Calculated properties

r2SCAN meta-GGA predicts that KY2CuTe4 (space group No. 10) has a net moment of 0.00 μB per atom.
VASP (PBEsol with hybrid band edges) gives WSe2–WS2 alloy (30% WS2) doped with Ta to 10^20.7 cm⁻³, grown at 1100 °C, anion share 0.7 and a hydrogen partial pressure of 10^−4 bar, with a post-growth anneal at 550 °C (remark: hydrogen from H2 or its compound with the anion, whichever gives it the lower chemical potential) a log10 of the holes per cm³ of 20.70, a log10 of the solubility per cm³ of 20.75 and a supersaturation of -0.0322 eV.
the study of a defect (r²SCAN, against HSE06's band edges) gives hydrogen in an interstitial position (H(i)) in Ca4SiP4 (space group No. 218) a defect's formation energy in mid-gap, under the growth that favours it of 1.09 eV and a formation energy of interstitial H⁺ at the valence-band top of 0.12 eV.
r2SCAN meta-GGA gives TbCo2As2 (space group No. 139) a density of 9.03 g/cm³, an energy above competing phases of 87 meV/atom and a states at Fermi level of 0.33 per eV per atom.
r²SCAN+rVV10 gives B4O5Cl2 (space group No. 5) a density of 1.72 g/cm³, an energy above competing phases of 54 meV/atom and a cohesive energy of 6.01 eV/atom.
Our DFT code (r²SCAN) predicts that germanium containing 10^20.15 gallium atoms per cm³ and grown at 600 °C has a log10 of the holes per cm³ of 20.15, an acceptor level of 0.00847 eV, a log10 of the solubility per cm³ of 20.75 and a supersaturation of -0.419 eV.
r2SCAN meta-GGA predicts that the (01-11) facet of ScAl3SiC4 (space group No. 156) (remark: may be polar) has a surface energy of 1.92 J/m².
r²SCAN+rVV10 gives BaPbOI2 (space group No. 12) a volume of 33.6 Å³ per atom.